DFT results

Formula & Symmetry & Method & Mean density of states in a window of roughly ±0.2 eV centred on E$_F$ [states/eV per atom] & Mean Fermi velocity ⟨v$_F$⟩ [10⁵ m/s] \\
\hline
AgTlO$_2$ & R$\bar{3}$m, #166 & PBEsol & 0.251 & 2.371 \\